Computed values

In2TeSe2 (space group I41md) was studied in r2SCAN with spin-orbit coupling, where its overall single-axis fraction of the CBM spin texture (r2SCAN) equals 50 % and its valley splitting Δ_v of the valence band edge at the r²SCAN level equals 0.000 meV. Within r2SCAN with spin-orbit coupling, CsGeI3 (space group Pmn21) is found to have an overall single-axis fraction of the CBM spin texture (r2SCAN) of 87 % and a valley splitting Δ_v of the valence band edge at the r²SCAN level of 0.000 meV. AgK2Sb (space group R3m) was studied in r2SCAN with spin-orbit coupling, where its overall single-axis fraction of the CBM spin texture (r2SCAN) equals 50 % and its valley splitting Δ_v of the valence band edge at the r²SCAN level equals 0.000 meV. Within r2SCAN with spin-orbit coupling, GaSeBr (space group P3m1) is found to have an overall single-axis fraction of the CBM spin texture (r2SCAN) of 50 % and a valley splitting Δ_v of the valence band edge at the r²SCAN level of 0.000 meV.